DFT results

AgSeTl(010) (space group Pnma, #62), 4.6 Å film; DFT (LDA); conduction band minimum below the vacuum level: 3.36 eV
white tin (tin); DFT-PBEsol; N(E) within ~0.4 eV of EF: 0.470 states/eV per atom
AgAl3Li2O6 (space group C2/m, #12), neutral antisite Li on the Al sublattice (site 1 of 2), 36-atom cell; revPBE (remark: doubtful); calculated largest Eg near the Fermi energy: 2.711 eV
AlGaTi2(110) (space group Pmmm, #47), 4.6 Å film; PBEsol+SOC; N(E) within ~0.2 eV of EF: 1.583 states/eV per atom
Ca3SnTe4 (space group Pm-3m, #221); PET-MAD-S 1.6 (machine-learned potential); bulk modulus: 41 GPa
O4SiSn (space group P21, #4), Cl atom occupying an O lattice site (site 3 of 8), 1 in 16; PBE+D3 (remark: doubtful); total spin magnetic moment of the cell: 0.407 Bohr magnetons; maximum atom-resolved spin moment: 0.110 Bohr magnetons
L12 TiZn3(111), 17.8 Å film; DFT-PBEsol; average nearest-neighbor distance: 2.675 Å; distance between the top and bottom atomic planes of the slab: 15.55 Å; smallest interatomic separation: 2.614 Å
CuMgS2(100) (space group C2/m, #12), 13.3 Å film; RPBE (remark: doubtful: it includes the strain energy of another functional's geometry); surface formation energy: 0.35 J m-2
silver (space group R-3m, #166); WC; N(E) within ~0.2 eV of EF: 0.285 states/eV per atom; mean Fermi speed: 12.85 10⁵ m/s
GeSc2Te4(100) (space group I-4m2, #119), 8.9 Å film; DFT-PBEsol; IP: 4.93 eV
Al2PSb (space group Cm, #8); DFT-PBEsol (remark: doubtful: it includes the strain energy of another functional's geometry); formation energy per atom: -0.31 eV atom⁻¹
In6S2Se3Te, Bi atom occupying a S lattice site in a sheet, 1 in 6; r2SCAN+D3(BJ); maximum atom-resolved spin moment: 0.139 Bohr magnetons
BeS2TeZn2(010) (space group Imm2, #44), 3.9 Å film; DFT-PBE; conduction band minimum below the vacuum level: 2.85 eV
silver tantalate(11-20) (space group R-3c, #167), 11.0 Å film; DFT-PBEsol; average nearest-neighbor distance: 1.987 Å; distance between the top and bottom atomic planes of the slab: 10.34 Å; smallest interatomic separation: 1.835 Å
Al10MoW (space group P312, #149), Si atom occupying an Al lattice site (site 4 of 5), 1 in 40; SevenNet-0 (machine-learned potential); substitution energy E_sub: 0.02 eV
AuS2Y(11-20) (space group P3m1, #156), 4.4 Å film; PET-OMAD-S (machine-learned potential) (remark: doubtful: the cells may differ in a second way, such as a distortion that only some of them made, so their differences needn't come from the stated change); surface formation energy: 0.25 J m-2